DFT results

Compound  Symmetry  expt.  Method  Theoretical band gap [eV]
PbTl2GeTe4  I-42m  -  r2SCAN+rVV10  0.27
alpha-pentatantalum trisilicide  -  band gap 0 eV (metallic, no gap)  GGA-PBE  0.00
filled skutterudite Rh4LaP12  -  -  r²SCAN  0.00
CrAlO3  R-3  -  HSE  5.32
YSbTe  P4/nmm  -  HSE  0.00
PdK2Se2  Immm  -  r²SCAN  1.03
BaBe2GaP3  P42/mmc  -  HSE  0.19
SrRbCl3  R-3  -  GW (G0W0@r2SCAN)  8.55
BaLiBr3  Pnma  -  HSE  4.91
NaZn4TlSb4  I4  -  r²SCAN  0.00
K2MgCl4  I4/mmm  -  r2SCAN+rVV10  5.69
NbCu3Te2Se2  Cmm2  -  HSE  1.65